First-principles data

When a free-standing (112) film of 7 cation layers cut from tetragonal (P42/nmc) Hf0.5Zr0.5O2 (indexed on a 3.6 × 3.6 × 5.2 Å cell, Hf and Zr in alternate planes, bare) is calculated with r²SCAN+rVV10 (remark: not checked against measurements; it may have no barrier to the lower form; only metastable), the average Bader charge per cation in cation layer 1 from the higher-E_vac surface is 2.59 e, the average Bader charge per cation in cation layer 2 from the higher-E_vac surface is 2.64 e, the average Bader charge per cation in cation layer 3 from the higher-E_vac surface is 2.67 e, the average Bader charge per cation in cation layer 4 from the higher-E_vac surface is 2.67 e, the average Bader charge per cation in cation layer 5 from the higher-E_vac surface is 2.67 e and the average Bader charge per cation in cation layer 6 from the higher-E_vac surface is 2.64 e.
When He bound to the C vacancy in tungsten monocarbide (WC) (space group P-6m2, hexagonal) is calculated with DFT-r2SCAN (remark: not checked against measurements), the log10 of the vacancy concentration per host atom required to trap 50% of the He at 100 °C is -20.5, the log10 of the vacancy concentration per host atom required to trap 50% of the He at 400 °C is -12.0 and the log10 of the vacancy concentration per host atom required to trap 50% of the He at 800 °C is -8.0.
When an O atom (bonded to 3 Ga; 3.10 Å from the defect) at an O vacancy holding one H (charge +1; as H on metal; the missing O was bonded to 3 Ga; nearest metals Ga at 1.9 Å, Ga at 1.9 Å, Ga at 2.2 Å, Ga at 3.2 Å and Ga at 3.4 Å) in Ga2O3 in the amorphous state is calculated with DFT-r2SCAN (remark: such values missed their lab check; a learned potential made the glass), the ¹⁷O NMR quadrupolar coupling parameter C_Q is 5.13 MHz and the quadrupole asymmetry parameter η is 0.13.
When an Ag interstitial defect in elemental tantalum (Ta) (space group P42/mnm, tetragonal) is calculated with DFT-r2SCAN (remark: not checked against measurements), the dissolution energy of Ag, referenced to bulk Ag is 4.43 eV.